With HSE, we obtain for the (110) facet of monoclinic Zn$_{2}$Ag$_{6}$Au (No. 12) (11.4 Å film) a density of states within about 0.2 eV of the Fermi level of 0.194 states/eV per atom.
With MGGAC, we obtain for the (001) surface of NiAl12 (Im-3) (11.2 Å film) (remark: doubtful) a density of states within about 0.2 eV of the Fermi level of 0.355 states/eV per atom.
With HSEsol, we obtain for the (110) facet of cubic Ru$_{2}$GeSi (No. 225) (8.4 Å film) (remark: doubtful) a density of states within about 0.2 eV of the Fermi level of 0.283 states/eV per atom.
With HSE, we obtain for tetragonal Ga$_{2}$PtZr$_{2}$ (No. 127) a density of states within about 0.2 eV of the Fermi level of 0.217 states/eV per atom.
Calculations on the (001) facet of tetragonal Co$_{4}$Fe$_{3}$ (No. 139) (9.8 Å film) with AM05 yield a density of states within about 0.2 eV of the Fermi level of 0.539 states/eV per atom, a spin polarisation near the Fermi level of -39.34 % and a largest spin moment on one atom of 2.645 μB.
Calculations on the (100) surface of MgCoZn12 (C2/m) (10.4 Å film) with LDA yield a density of states within about 0.2 eV of the Fermi level of 0.302 states/eV per atom.
With r2SCAN+SOC, we obtain for hexagonal Zr$_{4}$C$_{2}$SbS (No. 187) a density of states within about 0.2 eV of the Fermi level of 0.352 states/eV per atom.
With r²SCAN, we obtain for a film with its surfaces parallel to the (001) planes of Ag$_{2}$Au$_{5}$Pd$_{2}$ (about 8 Å thick (on the ordered crystal's own axes)) (remark: doubtful) a density of states within about 0.2 eV of the Fermi level of 0.233 states/eV per atom.
With WC, we obtain for trigonal GaInTe (No. 156) a density of states within about 0.2 eV of the Fermi level of 0.329 states/eV per atom and a mean Fermi velocity of 7.901 10⁵ m/s.
Calculations on the (10$\bar{1}$0) facet of hexagonal Al$_{3}$Co$_{2}$Ti$_{3}$ (No. 189) (11.6 Å film) with r²SCAN yield a density of states within about 0.2 eV of the Fermi level of 0.745 states/eV per atom.
With HSE, we obtain for the (101) facet of tetragonal Bi$_{2}$SnGa$_{2}$ (No. 139) (11.2 Å film) (remark: doubtful) a density of states within about 0.2 eV of the Fermi level of 0.410 states/eV per atom.
With HSE, we obtain for the (100) facet of tetragonal GaZnCuIr (No. 119) (5.7 Å film) (remark: doubtful) a density of states within about 0.2 eV of the Fermi level of 0.277 states/eV per atom.